{"compound": "silica (SiO2)", "space_group": "P6222", "method": "SCAN", "remark": "doubtful: it includes the strain energy of another functional's geometry", "E − E(P1) [meV atom⁻¹]": -37.46}
{"compound": "aluminum antimonide (AlSb)", "space_group": "Cm", "system": "initial space group Cm", "method": "PET-MAD-S 1.6 (machine-learned potential)", "E − E(P1) [meV atom⁻¹]": 0.00}